Calculated properties

crystal, space group, system, theory, remark, result
rhombohedral ZnMgO2, R-3m, Zn interstitial, r2SCAN with HSE06 band edges, further charges may be stable, unpaired-electron count n_unp at a net charge of +2 0.00; unpaired-electron count n_unp at a net charge of +1 1
cation-ordered rock-salt NbLi3O4, -, Li interstitial, r2SCAN with HSE06 band edges, further charges may be stable, "E_ZPL (hole capture, initial charge 0) 4.58 eV; structural relaxation energy after a defect of charge 0 captures a hole 1.05 eV; average phonon energy for hole capture in charge state 0 74 meV; lower-bound Huang-Rhys factor for capture of a hole by the defect with charge 0 14.3; classical barrier for nonradiative hole capture in charge state 0 2.94 eV; free-to-bound emission peak (radiative hole capture, initial q = 0) 3.52 eV"
orthorhombic ZrSe5, Cmcm, -, r2SCAN+rVV10, -, ΔEf -0.79 eV atom⁻¹
PdB2O4, I-42d, "interstitial H, in the growth that favours it most", r2SCAN with HSE06 band edges, -, E_form (EF at midgap) 1.40 eV
monoclinic Sr2SiS4, P2_1/m, "(001) face, terminated by Sr over S", r2SCAN, -, "Sr surface-atom displacement along the outward normal, referenced to the slab center -0.41 Å"
cubic GaLiK2F6, Fm-3m, antisite Ga on the Li sublattice, r2SCAN with HSE06 band edges, further charges may be stable, emission bandwidth at 300 K for hole capture by a center of charge 0 0.91 eV
rhombohedral Sn2AgTe4, R-3m, -, r2SCAN+rVV10, -, E_exf per unit area 19.8 meV Å⁻²; exfoliation energy 43 meV per atom; N(EF) of the monolayer 0.28 per eV per atom; Φ_monolayer 5.13 eV; monolayer thickness between outermost atomic centers 10.43 Å
cubic Y2O3, -, Ge-for-Y substitution paired with a Hf-for-Y substitution, HSE06, shallow levels aren't counted, maximum stable charge 2 e; most negative stable charge state -2 e
chalcopyrite AlCuS2, -, "neutral S monovacancy, S-rich conditions", r2SCAN, -, formation energy 3.70 eV
monoclinic Ga2O3, -, Ca-for-Ga substitution paired with a Zn-for-Ga substitution, r2SCAN, the host may rearrange around Ca_Ga–Zn_Ga(+1), association energy (isolated defects minus complex) for Ca_Ga^0 + Zn_Ga^1+ ⇌ (Ca_Ga–Zn_Ga)^1+ 0.17 eV
Heusler MnRh2Ge, -, "(100) face, terminated by a half layer of MnGe over 2 Rh", r2SCAN, -, "Mn magnetic moment (topmost sites, within atomic spheres) 4.23 μ_B; Rh magnetic moment (topmost sites, within atomic spheres) 0.28 μ_B"
rhombohedral PdMnTe2, R3m, -, r2SCAN+rVV10, -, volume per atom 25.6 Å³/atom
LiGeBO4, I-4, Ge vacancy, r2SCAN with HSE06 band edges, -, unpaired-electron count n_unp at a net charge of -4 0.00
hexagonal SrLiP, P6_3/mmc, "(0001) face, terminated by a half layer of Sr over LiP, from the bulk band edges", r2SCAN, "The ionisation energy lies outside the usual range, so it may be wrong", CBM depth below vacuum -0.16 eV
4H-SiC, P6_3mc, "In-for-C substitution, Wyck. 2b, frac. coords. 1/3 2/3 0.44", HSE06, further charges may be stable, emission bandwidth at 300 K for hole capture by a center of charge -1 0.41 eV
orthorhombic MgCaGe, Pnma, Ca monovacancy, r2SCAN with HSE06 band edges, -, ε(0/1-) − Ev 0.01 eV; Ec − ε(0/1-) 0.28 eV; ε(1-/2-) − Ev 0.02 eV; Ec − ε(1-/2-) 0.27 eV
tetragonal Au2SrF12, P-4m2, "(001) face, terminated by F over AuF4", r2SCAN+rVV10, -, mean tensile surface stress (τ11 + τ22)/2 0.1 N/m
tetragonal Pt4BaSi4, I4/m, "(110) face, terminated by a half layer of Ba over Pt", r2SCAN, -, mean tensile surface stress (τ11 + τ22)/2 -0.1 N/m
tetragonal InPd5As, P4/mmm, "(001) face, terminated by As over 2 Pd", r2SCAN, -, work function 4.99 eV
orthorhombic Fe3Sr2O3Se2, Pbam, "(100) face, terminated by Fe over O, from the bulk band edges", HSE06, -, valence band maximum below the vacuum level 4.42 eV
zinc-blende InP, -, Zn-for-In substitution paired with an In monovacancy, r2SCAN, Zn_In–v_In can rearrange into a lower defect; v_In can rearrange into a lower defect, association energy (isolated defects minus complex) for Zn_In^1- + V_In^2- ⇌ (Zn_In–V_In)^3- -0.34 eV
cubic BiNiDy, F-43m, N-for-Bi substitution, r2SCAN with HSE06 band edges, -, unpaired-electron count n_unp at a net charge of 0 0.00; unpaired-electron count n_unp at a net charge of -1 1; unpaired-electron count n_unp at a net charge of -2 0.00
tetragonal TaInSr2O6, I4/m, "La-for-Sr substitution, under the most favorable growth conditions for the defect", r2SCAN with HSE06 band edges, "further charges may be stable; The perfect crystal gains by a distortion that a defect or a carrier set off in another calculation, so it is probably unstable at 0 K, and these numbers are for the undistorted form", formation energy at the VBM for charge state +1 -3.31 eV; formation energy at the VBM for charge state -1 6.48 eV
orthorhombic SnGeO4, Cmmm, "(100) face, terminated by O over SnGeO2", r2SCAN, -, ESS − EV (filled surface states) 0.42 eV; mean tensile surface stress (τ11 + τ22)/2 1.2 N/m
tetragonal CdHgMg2S4, I-42m, Hg monovacancy, r2SCAN with HSE06 band edges, further charges may be stable, FWHM at 300 K of the luminescence from electron capture by a centre of charge -1 0.43 eV
monoclinic Sn2AlBa2, C2/m, "neutral Ba monovacancy, 4i site at (0.09, 0, 0.41), Ba-rich conditions", r2SCAN, -, formation energy 2.52 eV
diamond cubic Si, Fd-3m, Al on Si's site next to Te on Si's site, HSE06, -, association energy (isolated defects minus complex) for Al_Si^1- + Te_Si^2+ ⇌ (Al_Si–Te_Si)^1+ 1.32 eV; association energy (isolated defects minus complex) for Al_Si^1- + Te_Si^1+ ⇌ (Al_Si–Te_Si)^0 1.00 eV
orthorhombic NiSrC2, Amm2, "(100) face, terminated by a half layer of Sr over NiC2", r2SCAN, -, "calculated Eg,surf 0.00 eV"
orthorhombic BeSiAsP, I2_12_12_1, "(001) face, terminated by a half layer of As over BeSi, from the bulk band edges", r2SCAN, -, valence band maximum below the vacuum level 5.77 eV
orthorhombic W3Y2O12, -, "(011) face, terminated by O (out of 3 O) over O, WO, O, O, O, 2 O (out of 3 O) and O, from the bulk band edges", r2SCAN, -, valence band maximum below the vacuum level 8.74 eV
rhombohedral ScEr3K4O8, R-3m, -, r2SCAN, -, ΔEf -3.05 eV atom⁻¹
monoclinic IrAg2SrBr8, P2/m, -, r2SCAN+rVV10, -, monolayer thickness between outermost atomic centers 3.32 Å; interlayer distance in the bulk crystal 5.92 Å; closest atomic contact between neighboring layers 3.72 Å